Simulation summary

With DD-r2SCAN, we obtain for carbon in an interstitial position in beta-Si3N4 [No. 176] (net magnetization 1 μB (q = -1), 0 μB (q = -2), metastable geometry for q = -2) (remark: one vibration describes it poorly; from an extrapolated curve; such barriers missed their lab check, and real ones can be far lower) a classical capture barrier from the configuration-coordinate curves (hole capture at charge -2) of 2.37 eV.
With r2SCAN+rVV10, we obtain for acetone adsorbed on bare Cu2O(111) (molecular adsorbate, areal density 0.81 nm⁻²) a shortest bond from adsorbate O to surface Cu of 1.86 Å, a largest change in C-O bond length on adsorption of 0.028 Å, a largest change in C-C bond length on adsorption of -0.027 Å and a largest change in C-H bond length on adsorption of 0.014 Å.